When gaseous Si(tBu)F3⁻ (doublet, anion of: (tert-butyl)trifluorosilane) is calculated with ωB97X-D3(BJ) (remark: the ion is at best metastable), the largest F-Si-F angle is 161 degrees.